DFT results

C₁₇H₁₃N₃O₂S in P-1 was studied in HSE06, where its calculated energy gap equals 3.28 eV.
Within r²SCAN+rVV10, CHCl₃ in Pnma is found to have an elastic tensor component C11 of 14.9 GPa, an elastic tensor component C12 of 5.8 GPa, an elastic tensor component C13 of 5.7 GPa, an elastic tensor component C22 of 17.4 GPa, an elastic tensor component C23 of 6.0 GPa and an elastic tensor component C33 of 21.4 GPa.
Na₂Tl₂PtO₆ in C2/m was studied in r2SCAN, where its CBM effective mass equals 0.57 m₀.
Cs₂BeF₄ in Pnma was studied in r²SCAN shifted to the HSE06 gap, where its direct absorption edge (α = 1 μm⁻¹) equals 9.43 eV, its calculated E_onset − E_g equals 0.37 eV, its direct absorption edge (α = 10 μm⁻¹) equals 10.10 eV, its α at 589 nm (direct transitions only) equals 0.00 per μm and its ideal PCE at 0.5 μm absorber thickness (direct transitions only) equals 0.0 %.
Within r2SCAN, CeP2S6 in P42/m is found to have a bandgap (r2SCAN, SOC not included) of 1.00 eV.
Within r2SCAN, FePdAgAu in P4mm is found to have a CIELAB lightness L* of 82, an a* of -1, a b* value of 3 and a CIELAB chroma C* of 3.
Within r2SCAN, MgCu2Au6 in C2/m is found to have a Fermi-level density of states g(E_F) in the presence of SOC of 0.26 per eV per atom.
ZnMoF₅ in C2/c was studied in r²SCAN+U, where its average spin moment m_s per Mo site including the moments it induces equals 3 Bohr magnetons.
Pd₂Pt₃Cu₂ in C2/m was studied in r2SCAN, where its real part of the dielectric constant at a wavelength of 633 nm equals -14 and its imaginary permittivity ε″ at 633 nm equals 22.
Within r2SCAN, CrRu₄Al₃ in I4/mmm is found to have a bulk modulus B_0 of 242 GPa.
Hf₆NiRu₅ in Immm was studied in r2SCAN, where its Ni-site V_zz equals -1.48 ×10²¹ V/m², its nickel electric field gradient (EFG) asymmetry parameter equals 0.08, its absolute value of the nuclear quadrupole coupling constant of nickel equals 5.79 MHz and its frequency of the uppermost Ni NQR line equals 2.90 MHz.
Within r2SCAN, Cu₄Te₅O₁₂Cl₄ in P4/n is found to have a bulk modulus B_0 of 50 GPa.
Within r2SCAN, CsRb2AcF6 in C2/m is found to have a shortest Ac–F bond length of 2.41 Å, a shortest Rb–F bond length of 2.75 Å and a shortest Cs–F bond length of 2.91 Å.
K₃Ag₃ZnF₈ in R-3m was studied in r2SCAN, where its energy separation between the two highest valence bands equals 0.00 eV.
Within r2SCAN, Ca₃Ni₇Pt₂ in R-3m is found to have a Pt-site μ_spin magnitude (incl. SOC) of 0.15 Bohr magnetons and a total spin moment (SOC included) of 2.98 μB per formula unit.
Within r2SCAN, CaIrPtGa₂ in P4/nmm is found to have an iridium 5d occupation number per atom of 8.2, a centre of gravity of the occupied Ir 5d states with respect to the Fermi energy of -2.42 eV, a platinum 5d occupation number per atom of 9.1, a centre of gravity of the occupied Pt 5d states with respect to the Fermi energy of -3.69 eV, a gallium 4s occupation number per atom of 1.3 and a centre of gravity of the occupied Ga 4s states with respect to the Fermi energy of -6.94 eV.